Computed values

* glassy SiLaON (29.3 at.% Si, 6.9 at.% La, 53.6 at.% O and 10.2 at.% N): a learned potential specific mass 3.243 g cm⁻³, number of atoms per unit volume 70.287 atoms/nm³, average cation CN 4.526